Nb₂CoSi₂ (niobium cobalt silicide) in No. 12, (001) slab, 15.9 Å film by DFT (r2SCAN) => specific surface energy 2.43 J/m^2